Computed values

DFT (PBE) gives orthorhombic NiPtSi2(100) surface [Pmn21] (film 5.3 angstroms in thickness) a DOS near EF (about ±0.2 eV) of 0.464 states/eV per atom.

PBE+D3(BJ) predicts that a sheet of trigonal SiTe2 [P-3m1] (1-layer) has a DOS near EF (about ±0.2 eV) of 0.441 states/eV per atom.

PW91 predicts that tetragonal FeGa2Pt(110) surface [P4/mmm] (film 4.2 angstroms in thickness) (remark: doubtful) has a DOS near EF (about ±0.2 eV) of 1.505 states/eV per atom.

DFT (r2SCAN) gives monoclinic Al3Ni [C2/m] a DOS near EF (about ±0.2 eV) of 0.444 states/eV per atom and an average band velocity magnitude at EF of 6.758 10⁵ m/s.